| formula | symmetry | system | method | result |
|---|---|---|---|---|
| ZnMgO₂ | R3m | (112̄0) face, d_slab = 9.8 Å | GGA-PBEsol | valence band maximum below the vacuum level 5.32 eV |
| TaAsCl | R3m | two-dimensional crystal, 1L | rev-vdW-DF2 | calculated band gap 0.00 eV |